Calculated properties

Ti2AlN(0001) (P63/mmc)/ZnAl2O4(111) (Fd-3m) interface by r²SCAN+rVV10 → minimum distance across the interface d_min 2.07 angstrom
P21/m ZrTe3(10-1) on F-43m AlP(110) by r²SCAN+rVV10 → minimum distance across the interface d_min 2.57 angstrom, potential step due to the interface dipole -0.408 eV
ScPt(110) (Pm-3m)/CaSnF6(01-12) (R-3) interface by r²SCAN+rVV10 → minimum distance across the interface d_min 1.98 angstrom, potential step due to the interface dipole -0.332 eV
Im-3m Na(110) on Pnma GdAlO3(100) by r²SCAN+rVV10 → minimum distance across the interface d_min 2.37 angstrom, potential step due to the interface dipole 0.0712 eV
YPd3(100) (Pm-3m)/ScF3(100) (Pm-3m) interface by r²SCAN+rVV10 → minimum distance across the interface d_min 2.35 angstrom, potential step due to the interface dipole -0.747 eV
P63/mmc Zr(10-10) on I4/mmm Ba4As2O(001) by r²SCAN+rVV10 → minimum distance across the interface d_min 2.75 angstrom, potential step due to the interface dipole 1.57 eV
Nb3Te(110) (Pm-3n)/ZrO2(110) (Pca21) interface by r²SCAN+rVV10 → minimum distance across the interface d_min 2.09 angstrom, potential step due to the interface dipole 0.978 eV
ZnCN2(100) (I-42d)/Pb2ZrTiO6(100) (I4mm) [perovskite (110)] interface by r²SCAN+rVV10 → minimum distance across the interface d_min 1.91 angstrom